{"formula": "hexagonal Ti15Mo intermetallic", "sg": "P-6m2", "xc": "r2SCAN", "mass per unit volume [g/cm^3]": 4.93, "E_hull (compound itself excluded from the hull) [meV/atom]": 72, "cohesive energy per atom [eV per atom]": 4.69, "Fermi-level density of states [per eV per atom]": 1.27}
{"formula": "triclinic Cu8Ir(BC2N2)(BC4N4)7(CN)N", "sg": "P1", "xc": "r2SCAN", "V/N [Å3/atom]": 15.8}